First-principles data

trigonal hafnium disulfide (0001) with a rhombohedral alumina(0001) overlayer was studied in r2SCAN+rVV10 with HSE06 band edges, where its valence offset (film less substrate) equals -0.637 eV and its conduction offset (film less substrate) equals 5.71 eV.
Within G0W0 with spin-orbit coupling, Ca3MgHf3ZrO12 (space group R3) is found to have a calculated band gap of 7.4 eV.
Within r2SCAN+rVV10, Fm-3m PtIn2(110) on F-43m ZnS(110) is found to have a shortest distance across of 2.48 Å and an interface dipole of -0.311 eV.
a tetragonal strontium disulfide (112)/perovskite calcium stannate (010) stack was studied in r2SCAN+rVV10, where its work of separation equals 1.22 J/m², its shortest distance across equals 2.46 Å and its interface dipole equals -0.0660 eV.
Within r2SCAN+rVV10, Ba3LaN2Br (space group No. 160) is found to have a mass that the first step takes up as Mg of 5.5 %.
Within r2SCAN+rVV10, a cubic barium oxide (100)/rhombohedral thorium(IV) nitride (0001) stack is found to have a work of separation of 0.793 J/m², a shortest distance across of 2.24 Å and an interface dipole of -2.03 eV.
Within r2SCAN+rVV10 with HSE06 band edges, cubic scandium nitride (100) with an orthorhombic AlGaN2(010) [wurtzite (10-10)] overlayer is found to have a valence offset (film less substrate) of -1.67 eV and a conduction offset (film less substrate) of 1.80 eV.
Sr2MgMn2As2O2 (space group No. 139) was studied in r2SCAN meta-GGA, where its energy of formation equals -1.9 eV/atom.
Within r2SCAN meta-GGA, B2 MgPd (partner: Cu(001), face: (0 0 1)) is found to have a work of adhesion to Cu(001) by r2SCAN of 2.54 J/m² and a wetting ratio with Cu(001) by r2SCAN of 0.73.
P42/mnm GeO2(110) on I-42d CuGaSe2(101) was studied in r2SCAN+rVV10 with HSE06 band edges, where its valence offset (film less substrate) equals -3.27 eV and its conduction offset (film less substrate) equals -0.887 eV.
Within r2SCAN+rVV10 with HSE06 band edges, Fm-3m Xe(110) on F-43m TbNiSb(110) (remark: 4f levels left out) is found to have a valence offset (film less substrate) of -5.06 eV and a conduction offset (film less substrate) of 1.46 eV.
Nb2CoIr2 (space group Cmmm) (partner: Cu(001)) was studied in r2SCAN meta-GGA, where its work of adhesion to Cu(001) by r2SCAN equals 3.40 J/m².
a rhombohedral potassium lutetium sulfide (10-14)/wurtz-stannite copper zinc silicon sulfide (010) stack was studied in r2SCAN+rVV10, where its work of separation equals 0.449 J/m², its shortest distance across equals 2.19 Å and its interface dipole equals -0.494 eV.
Within r2SCAN+rVV10 with HSE06 band edges, hexagonal cadmium sulfide (10-10) with a tetragonal barium molybdate (101) overlayer is found to have a valence offset (film less substrate) of -1.63 eV and a conduction offset (film less substrate) of 1.70 eV.
Within r2SCAN+rVV10, a cubic gadolinium oxide (110)/tetragonal CuBSe2(101) stack is found to have a work of separation of 1.46 J/m², a shortest distance across of 1.31 Å and an interface dipole of -2.34 eV.
Within r2SCAN+rVV10, a monoclinic hafnium tritelluride (001)/tetragonal germanium dioxide (110) stack is found to have a shortest distance across of 3.00 Å and an interface dipole of -0.829 eV.
V2W2Re (space group No. 139) was studied in r2SCAN meta-GGA, where its shear modulus equals 138 GPa and its Young's modulus equals 356 GPa.
cubic scandium oxide (100) with a cubic potassium chloride (100) overlayer was studied in r2SCAN+rVV10 with HSE06 band edges, where its valence offset (film less substrate) equals -0.748 eV and its conduction offset (film less substrate) equals 0.160 eV.
Rh on InAs(001) was studied in r2SCAN meta-GGA, where its interface energy equals 0.276 J/m².
Within r2SCAN+rVV10, F-43m GaP(110) on Pnma MoO3(100) is found to have a work of separation of 0.539 J/m², a shortest distance across of 1.63 Å and an interface dipole of -1.52 eV.
Within r2SCAN+rVV10 with HSE06 band edges, P6422 TaSi2(10-11) on P2/c InTaO4(010) (remark: this method failed a lab check: a barrier's change between two metals on one substrate) is found to have an electron barrier of 1.24 eV and a hole barrier of 4.12 eV.
Within r2SCAN+rVV10, a tetragonal calcium peroxide (001)/P-AuBr(001) stack is found to have a work of separation of 0.246 J/m², a shortest distance across of 2.89 Å and an interface dipole of -0.199 eV.
Within r2SCAN with hybrid band edges, the Si0.5Y0.5O1.07N0.46–4H-SiC interface (remark: a learned potential made the glass) is found to have a hole barrier of 0.651 eV.
a rock-salt indium monotelluride (111)/cubic gallium phosphide (110) stack was studied in r2SCAN+rVV10, where its shortest distance across equals 2.57 Å and its interface dipole equals -0.522 eV.